DFT results

Compound  Space group  System  Method  Result  observed
ordered Sn0.5Ge0.25Si0.25  No. 160  -  SevenNet-l3i5 (machine-learned potential)  min. optical phonon freq. at Γ (imag. as negative) 59.00 cm^-1  -
L12 Cu3Ag  -  (001) in-plane biaxial strain of +2%  PET-OMat-S (machine-learned potential)  min. optical phonon freq. at Γ (imag. as negative) 108.7 cm^-1  -
Ba2ZrTiO6  No. 139  same cell size and shape as Sr2ZrTiO6  DFT (PBEsol)  min. optical phonon freq. at Γ (imag. as negative) 100.2 cm^-1; average high-frequency dielectric constant 5.668; orientationally averaged refractive index in the long-wavelength limit 2.381; Δn (ne − no) -0.013  -
CdPbTe2  No. 156  -  SevenNet-l3i5 (machine-learned potential)  min. optical phonon freq. at Γ (imag. as negative) 14.15 cm^-1  -
Mg2Cd2S3Se  No. 65  -  PBEsol+D3(BJ)  min. optical phonon freq. at Γ (imag. as negative) 23.82 cm^-1  -
ordered AlTe0.5Se0.5  -  free-standing 2D crystal  PBEsol+D3(BJ)  min. optical phonon freq. at Γ (imag. as negative) 49.81 cm^-1  -
ordered Sn0.25Ge0.75Se  No. 12  -  PET-OMAD-S (machine-learned potential)  min. optical phonon freq. at Γ (imag. as negative) -66.33 cm^-1  -
ordered ZnS0.5Se0.5  No. 156  -  r2SCAN+D3(BJ)  min. optical phonon freq. at Γ (imag. as negative) 46.82 cm^-1  -
CaPd2As2  No. 139  (001) in-plane biaxial strain of -3%  PET-OMat-S (machine-learned potential)  min. optical phonon freq. at Γ (imag. as negative) 62.11 cm^-1  -
CrMn3O8  C2/m  -  MACE-MPA-0 (machine-learned potential)  min. optical phonon freq. at Γ (imag. as negative) 104.3 cm^-1  -
AgCuSn2  No. 164  -  PET-OMat-S (machine-learned potential)  min. optical phonon freq. at Γ (imag. as negative) 77.55 cm^-1  -
LaNbO4  No. 88  (001) in-plane biaxial strain of +1%  DFT (PBE)  min. optical phonon freq. at Γ (imag. as negative) 96.27 cm^-1  -
Fe9Ga2Al  I4/mmm  -  PET-OMat-S (machine-learned potential)  min. optical phonon freq. at Γ (imag. as negative) 86.78 cm^-1  -
ordered Na0.5Li0.5Cl  No. 38  -  PET-OMAD-S (machine-learned potential)  min. optical phonon freq. at Γ (imag. as negative) 39.09 cm^-1  -
Al2AsBi  P3m1  -  PET-MAD-S 1.6 (machine-learned potential)  min. optical phonon freq. at Γ (imag. as negative) 57.16 cm^-1  -
BN  -  free-standing 2D crystal, uniaxially strained by -1.2% along a shortest lattice vector  DFT-LDA  min. optical phonon freq. at Γ (imag. as negative) 816.7 cm^-1  -
SrSi2  No. 191  -  PBE+D3(BJ)  min. optical phonon freq. at Γ (imag. as negative) -44.65 cm^-1  -
TaNbCN  No. 174  -  MACE-MPA-0 (machine-learned potential)  min. optical phonon freq. at Γ (imag. as negative) 36.20 cm^-1  -
Ag2Cu3AuSn2  No. 6  -  MACE-MPA-0 (machine-learned potential)  min. optical phonon freq. at Γ (imag. as negative) 38.39 cm^-1  -
HfSSe  P2/m  -3% biaxial strain in the (100) plane  MACE-MPA-0+D3(BJ) (machine-learned potential)  min. optical phonon freq. at Γ (imag. as negative) 55.59 cm^-1  -
ordered HgBr0.5I0.5  No. 107  (110) in-plane biaxial strain of +3%  DFT (PBEsol)  min. optical phonon freq. at Γ (imag. as negative) 15.48 cm^-1; average high-frequency dielectric constant 7.408; orientationally averaged refractive index in the long-wavelength limit 2.722  -
ordered Si0.125Ge0.875  No. 215  (111) in-plane biaxial strain of -1.6%  GFN1-xTB (tight binding)  min. optical phonon freq. at Γ (imag. as negative) 54.66 cm^-1  -
ordered InSe0.5S0.5  No. 187  -  rev-vdW-DF2  min. optical phonon freq. at Γ (imag. as negative) 17.59 cm^-1  -
BaTiO3  Amm2  -1% biaxial strain in the (010) plane  DFT (PBEsol)  min. optical phonon freq. at Γ (imag. as negative) 101.5 cm^-1; average high-frequency dielectric constant 6.120; orientationally averaged refractive index in the long-wavelength limit 2.474  unstrained BaTiO3 (P4mm): electronic permittivity 5.4; unstrained BaTiO3 (orthorhombic, Amm2): refractive index 2.395 (at 589 nm, least principal value)
ordered Ge0.5Si0.5O2  No. 65  +2.4% uniaxial deformation along [001]  rigid-ion Morse (force field)  min. optical phonon freq. at Γ (imag. as negative) 97.46 cm^-1  -
Al4P2AsSb  Pmm2  +2% uniaxial strain along [010], other dimensions held  GFN1-xTB (tight binding)  min. optical phonon freq. at Γ (imag. as negative) 44.38 cm^-1  -
K2Na2GeSe4  No. 70  -  DFT (r2SCAN)  min. optical phonon freq. at Γ (imag. as negative) 11.40 cm^-1; average high-frequency dielectric constant 3.999; orientationally averaged refractive index in the long-wavelength limit 2.000  -
Be2PdZnAl2  No. 6  -  PET-OMat-S (machine-learned potential)  min. optical phonon freq. at Γ (imag. as negative) -135.0 cm^-1  -
VHfSiN  No. 160  -  PET-MAD-S 1.6 (machine-learned potential)  min. optical phonon freq. at Γ (imag. as negative) 153.8 cm^-1  -
TaNb2AsO10  Amm2  -  DFT (PBE)  min. optical phonon freq. at Γ (imag. as negative) 60.12 cm^-1  -
TaNbC2  P-6m2  -  DFT (PBEsol)  min. optical phonon freq. at Γ (imag. as negative) 160.3 cm^-1  -
SiGe  I-4m2  -2.4% biaxial strain in the (001) plane  GFN1-xTB (tight binding)  min. optical phonon freq. at Γ (imag. as negative) 69.09 cm^-1  -